DFT results

Task: estimate the HSE06 ΔSCF on r2SCAN+rVV10 geometries result for a surface Zr atom (bonded to 6 O, and to Cl of the adsorbate; 1.3 Å below the adsorbate-free surface's top heavy atom; one of 4 alike) beside reacted Si2Cl6 (split into Cl4Si2 (on O and Zr) and 2 × Cl (on Zr)) on bare monoclinic ZrO2(-111) (coverage 0.75 per nm²) (remark: its lab check passed, but had no case like this; other products may be lower; less sure for a transition metal in a compound).
Answer: E_B(Zr 3d5/2) − E_B(substrate Zr 3d5/2) -0.01 eV

Q: What does HSE06 ΔSCF on r2SCAN+rVV10 geometries give for a Zr atom (bonded to 4 N, and to N of the surface) of intact adsorbed Zr(NMe2)4 on NH₂/NH-terminated a-Si₃N₄ (4.3 NH₂ nm⁻², 4.3 NH nm⁻²) (adsorbate coverage of 0.86 per nm²) (remark: not checked against measurements; one small patch, and a learned potential made the glass; the surface is metastable, as it has a lower form; partly dissociated, with a bond stretched by over 18%; a bond of the surface opens; less sure for a transition metal in a compound)?
A: The core-level Zr 3d5/2 binding-energy shift (relative to Zr bonded to 4 N in gaseous Zr(NMe2)4) is -0.23 eV.

Q: What does RPBE ΔSCF on r2SCAN+rVV10 geometries give for a Zr atom (bonded to 4 N, and to 2 Ir of the surface) of intact adsorbed Zr(NMe2)4 on bare Ir(111) slab (adsorbate coverage of 0.98 per nm²) (remark: not checked against measurements; less sure for a transition metal in a compound)?
A: The core-level Zr 3d5/2 binding-energy shift (relative to Zr bonded to 4 N in gaseous Zr(NMe2)4, after adding the adsorbate-free surface's work function) is 0.27 eV.

Q: What does r2SCAN ΔSCF on r2SCAN+rVV10 geometries give for a Zr atom (in a molecule with no bond to the surface; bonded to 3 N and 5 C) of intact adsorbed ZrCp(NMe2)3 on CH₃-functionalized a-SiO₂ with 4.1 Si-CH₃ sites per nm² (adsorbate coverage of 0.69 per nm²) (remark: not checked against measurements; one small patch, and a learned potential made the glass; less sure for a transition metal in a compound)?
A: The core-level Zr 3d5/2 binding-energy shift (relative to Zr bonded to 3 N and 5 C in gaseous ZrCp(NMe2)3) is -0.68 eV, the initial-state part of the Zr 3d5/2 shift (relative to Zr bonded to 3 N and 5 C in gaseous ZrCp(NMe2)3) is -0.09 eV and the final-state (screening) part of the Zr 3d5/2 shift (relative to Zr bonded to 3 N and 5 C in gaseous ZrCp(NMe2)3) is -0.59 eV.